ωB97M-V//ωB97X-D3(BJ) run on Br⁺ elimination from WClBr3⁺ in vacuum to yield WClBr2 (remark: not checked against measurements) finished: ΔE_diss(0 K) = 6.78 eV
LAK on r2SCAN geometries run on amorphous In-Ga-Zn oxide (In:Ga:Zn = 1:1:4), Zn atom (bonded to 4 O; 3.66 Å from the defect) at an O vacancy (charge 0; the missing O was bonded to 1 Ga and 2 Zn; nearest metals Zn at 1.5 Å, Ga at 1.6 Å, Zn at 1.8 Å, Zn at 3.4 Å and In at 3.6 Å) (remark: such values missed their lab check; a learned potential made the glass) finished: ⁶⁷Zn quadrupole coupling constant (C_Q) = -12.4 MHz